Simulation summary

| Formula | Case | Functional | Remark | ε(+1/-1) − E_VBM of bixbyite In2O3 [eV] |
|---|---|---|---|---|
| substitutional magnesium defect (Mg_In) near the interface of bixbyite In2O3(001) capped with amorphous Al2O3 | at a depth of 3.8 Å from interface 1 in bixbyite In2O3 | r²SCAN | one site in one model; the same calculation in HSE06 missed its lab check | 0.19 |